{"compound": "Co(0001) on CaZrO3(001) (orthorhombic perovskite structure)", "method": "r2SCAN+rVV10 with HSE06 band edges", "electron injection barrier [eV]": 1.75}
{"compound": "Fm-3m Ag (111) contact to P63/mmc K3P (10-10), fit 2", "method": "r2SCAN+rVV10 with HSE06 band edges", "remark": "this method failed a lab check: a barrier's change between two metals on one substrate", "electron injection barrier [eV]": 0.465, "hole injection barrier [eV]": 0.408}
{"compound": "RhSi in contact with CdS (10-10)", "method": "r2SCAN with HSE06 band edges", "remark": "this method failed a lab check: a barrier's change between two contacts on one III–V crystal; this method failed a lab check: a barrier's change between two nitrides or other such compounds on Si or Ge", "electron injection barrier [eV]": 0.446, "hole injection barrier [eV]": 1.72}
{"compound": "Pm-3n Mo3Ga (110) contact to Pbcn AlTaO4 (010)", "method": "r2SCAN+rVV10 with HSE06 band edges", "remark": "this method failed a lab check: a barrier's change between two metals on one substrate", "electron injection barrier [eV]": 0.691, "hole injection barrier [eV]": 4.29}